Simulation summary

Within r2SCAN+rVV10, C4H14Br4N2Pd [P21/c] is found to have a G-modulus of 9.0 GPa, a modulus of elasticity of 23.4 GPa, a negative ratio of transverse to axial strain of 0.31, a crystallographic density Dx of 3.06 g/cc, a bulk modulus of 19.6 GPa and a universal anisotropy factor AU of 0.98.